{"formula": "tetragonal Ti4GaGe3Sb3Te", "sg": "P-4m2, no. 115", "xc": "r2SCAN", "formation energy from the elements [eV/atom]": -0.5}
{"formula": "triclinic IrTa7Nb7ReO40", "sg": "P1, no. 1", "xc": "r2SCANh", "formation energy from the elements [eV/atom]": -2.7}
{"formula": "orthorhombic Lu2Ni2O7", "sg": "Imma, no. 74", "xc": "r2SCAN+U", "formation energy from the elements [eV/atom]": -2.2}
{"formula": "trigonal Cr3C6Sb2Te2", "sg": "P-3m1, no. 164", "xc": "r2SCAN", "formation energy from the elements [eV/atom]": -0.1}
{"formula": "triclinic GdY2Sc2ZrO12", "sg": "P1, no. 1", "xc": "r2SCAN", "formation energy from the elements [eV/atom]": -3.2}
{"formula": "tetragonal ScZrGe2", "sg": "I41md, no. 109", "xc": "r2SCAN+rVV10", "formation energy from the elements [eV/atom]": -0.9}
{"formula": "Cs2Rb2BaSrTh2O8", "sg": "Pma2", "xc": "r2SCAN", "formation energy from the elements [eV/atom]": -2.8}
{"formula": "NiCr2O7", "sg": "R-3", "xc": "r2SCAN+U", "formation energy from the elements [eV/atom]": -1.5}
{"formula": "orthorhombic MgTi3Fe2Zn", "sg": "Cmmm, no. 65", "xc": "r2SCAN", "formation energy from the elements [eV/atom]": -0.1}
{"formula": "antiperovskite Sr3SnO", "sg": "Pm-3m, no. 221", "xc": "r2SCAN+rVV10", "formation energy from the elements [eV/atom]": -1.7}
{"formula": "monoclinic ThCN", "sg": "C2/m, no. 12", "case": "spin polarisation off", "xc": "r2SCAN", "formation energy from the elements [eV/atom]": -1.1}
{"formula": "Ni17Cd6Sn3", "sg": "P-3", "xc": "r2SCAN", "formation energy from the elements [eV/atom]": 0.0}
{"formula": "tetragonal Ta4N5", "sg": "I4/m, no. 87", "xc": "r2SCAN", "formation energy from the elements [eV/atom]": -1.3}
{"formula": "Ta2NbN3", "sg": "P-62m", "xc": "r2SCAN", "formation energy from the elements [eV/atom]": -1.4}
{"formula": "AgScV2O7", "sg": "P21/c", "xc": "HSE06", "formation energy from the elements [eV/atom]": -2.4}
{"formula": "cubic PtAu7", "sg": "Fm-3m, no. 225", "xc": "r2SCAN", "formation energy from the elements [eV/atom]": 0.0}
{"formula": "orthorhombic HfGa", "sg": "Cmcm, no. 63", "xc": "PBEsol", "formation energy from the elements [eV/atom]": -0.6}
{"formula": "rhombohedral Co3CuSi4", "sg": "R3, no. 146", "xc": "r2SCAN", "formation energy from the elements [eV/atom]": -0.3}
{"formula": "tetragonal MgTl2SiP4", "sg": "I-42m, no. 121", "xc": "r2SCAN", "formation energy from the elements [eV/atom]": -0.2}
{"formula": "hexagonal CrMoN2", "sg": "P63/mmc, no. 194", "xc": "r2SCAN", "formation energy from the elements [eV/atom]": -0.6}
{"formula": "tetragonal Lu2PaNbO8", "sg": "I-4, no. 82", "xc": "HSE06", "formation energy from the elements [eV/atom]": -3.5}
{"formula": "cubic Hf3Re2N", "sg": "P4132, no. 213", "xc": "r2SCAN", "formation energy from the elements [eV/atom]": -0.8}
{"formula": "orthorhombic Ag2(BF4)F2", "sg": "Pmc21, no. 26", "xc": "r2SCAN", "formation energy from the elements [eV/atom]": -2.1}
{"formula": "ZnPd(BO3)2", "sg": "R-3", "xc": "r2SCAN+rVV10", "formation energy from the elements [eV/atom]": -1.8}
{"formula": "rhombohedral Ca4Ni11FeO16", "sg": "R-3m, no. 166", "xc": "r2SCAN+U", "formation energy from the elements [eV/atom]": -1.7}
{"formula": "orthorhombic FeCoGa6", "sg": "Cmmm, no. 65", "xc": "r2SCAN", "formation energy from the elements [eV/atom]": -0.1}
{"formula": "monoclinic SrH2S4", "sg": "P21/c, no. 14", "xc": "rev-vdW-DF2", "formation energy from the elements [eV/atom]": -0.6}
{"formula": "monoclinic Al5Si18C20PN4", "sg": "Pm, no. 6", "xc": "HSEsol", "formation energy from the elements [eV/atom]": -0.5}
{"formula": "monoclinic WMoTe4", "sg": "Cm, no. 8", "xc": "vdW-DF-cx", "formation energy from the elements [eV/atom]": -0.2}
{"formula": "hexagonal IrBe3", "sg": "P63/mmc, no. 194", "xc": "r2SCAN", "formation energy from the elements [eV/atom]": -0.4}
{"formula": "ScGeSe3", "sg": "R-3", "xc": "r2SCAN+rVV10", "formation energy from the elements [eV/atom]": -1.1}
{"formula": "Ni3Pt13Cu2", "sg": "Cmmm", "xc": "r2SCAN", "formation energy from the elements [eV/atom]": -0.1}